DFT results

crystal	space group	case	theory	remark	result
MoMn₄	I4/m	-	r2SCAN	doubtful	lowest Γ-point phonon frequency excluding acoustic modes (imaginary reported as negative) 80.79 cm^-1
NbVAl₂	I4/mmm	-	r2SCAN	-	lowest Γ-point phonon frequency excluding acoustic modes (imaginary reported as negative) 184.5 cm^-1
α-TiPt	-	[100], [010] shear strain component = +3.38%	HSE06	-	lowest Γ-point phonon frequency excluding acoustic modes (imaginary reported as negative) 74.79 cm^-1
AgIn₅Se₈	P4̄2m	-	PBEsol	-	lowest Γ-point phonon frequency excluding acoustic modes (imaginary reported as negative) 33.17 cm^-1; directionally averaged lattice thermal conductivity κ_L at 300 K 2.140 W m-1 K-1; lattice thermal conductivity perpendicular to the c axis at 300 K 2.590 W m-1 K-1; lattice thermal conductivity in the c direction at 300 K 1.239 W m-1 K-1; κ_l,avg (300 K, no isotope scattering) 2.157 W m-1 K-1
LaIrGe3	I4mm	-	HSE06	-	lowest Γ-point phonon frequency excluding acoustic modes (imaginary reported as negative) 97.23 cm^-1
Si₄GeSn₃	Pmm2	P = 1 GPa	PET-OMAD-S (machine-learned potential)	-	lowest Γ-point phonon frequency excluding acoustic modes (imaginary reported as negative) 52.55 cm^-1
CdPb₃S₃Se	R3m	-	r2SCAN	-	lowest Γ-point phonon frequency excluding acoustic modes (imaginary reported as negative) 37.45 cm^-1
Zr₂PdAu	Fm3̄m	-	PET-OMat-S (machine-learned potential)	-	lowest Γ-point phonon frequency excluding acoustic modes (imaginary reported as negative) 43.47 cm^-1
V₂Pt₃Zn	P4/mmm	-1.5% uniaxial strain parallel to [001]	HSE06	-	lowest Γ-point phonon frequency excluding acoustic modes (imaginary reported as negative) 71.49 cm^-1
ilmenite-type magnesium metastannate	R3̄	-	r2SCAN	-	lowest Γ-point phonon frequency excluding acoustic modes (imaginary reported as negative) 159.7 cm^-1
Hf₂BSe	R3m	-	PBEsol	-	lowest Γ-point phonon frequency excluding acoustic modes (imaginary reported as negative) 134.4 cm^-1; ρ_ab (phonon-limited, 300 K) 24.96 micro-ohm cm; 300 K lattice-scattering resistivity along c 74.24 micro-ohm cm; electron-phonon coupling strength λ 0.371; mean free path of electrons at 300 K 5.358 nm
Ag₃NbSe₃Te	R3m	-	r2SCAN	-	lowest Γ-point phonon frequency excluding acoustic modes (imaginary reported as negative) 37.51 cm^-1; average ε_∞ 5.696; isotropically averaged refractive index n(λ → ∞) 2.387